Calculated properties

According to HSE06, a vacancy of Si next to interstitial H in 3C-SiC (space group F-43m) (3C polytype, charge -1, spin 1, about C3v symmetry, nucleus: C with 3 Si at 1.83 Å, with the most spin, mean of 3 alike) has a smallest-magnitude principal component of the carbon-13 HFC tensor of 38.0 MHz, an intermediate-magnitude principal value of the ¹³C hyperfine tensor of 38.8 MHz, a principal ¹³C hyperfine coupling constant of largest magnitude of 108 MHz and a core spin-polarisation contribution to the ¹³C Fermi contact term of -26.5 MHz.